Simulation summary

* MgRh2 (P63/mmc), (10-10) facet, 8.8 Å slab: HSE12 calculated bandgap energy 0.00 eV